Calculated properties

According to DFT-HSE06, the Cd_Au defect (site 2 of 2) in Tl2Au4S3 in Pmmn (substituted fraction x = 1/16) (remark: doubtful: it includes the strain energy of another functional's geometry) has a substitution energy of 0.69 eV.

At the r²SCAN+SOC level, TaWS2Te2 in P-6m2 shows a density of states within about 0.4 eV of the Fermi level of 0.539 states/eV per atom.

At the DFT-r2SCAN level, the (10-10) face of CoNiAs in P-62m (t_film = 20.8 Å) shows a density of states within about 0.2 eV of the Fermi level of 0.732 states/eV per atom.

At the DFT-HSE06 level, the Cu_Mg defect in Mg2Rh5CoB2 in P4/mbm (substituted fraction x = 1/8) shows a density of states within about 0.4 eV of the Fermi level of 0.242 states/eV per atom, a spin polarisation near the Fermi level of 4.11 %, a net spin moment of the cell of 11.08 μB and a largest spin moment on one atom of 2.484 μB.

At the PET-OMat-S (machine-learned potential) level, a neutral Ni vacancy (site 3 of 3) in FePt2Ni5 in Cmmm (32-atom cell, from the pure elements) shows a formation energy of 1.10 eV.

According to DFT-HSE06, the Vac_Ga× defect in Hf5Ga2Sb in Fmmm (32-atom supercell, referenced to the pure elements) (remark: doubtful: it includes the strain energy of another functional's geometry) has a formation energy of 2.82 eV.

At the DFT-HSE06 level, the Te_Se× defect (site 2 of 4) in a sheet of Hf2PtSe4Te2 (supercell of 27 atoms) shows an electron affinity of 4.35 eV.

At the HSE12s level, the (100) face of Sc2ZnAl2 in P4/mbm (t_film = 9.8 Å) shows a density of states within about 0.2 eV of the Fermi level of 0.689 states/eV per atom.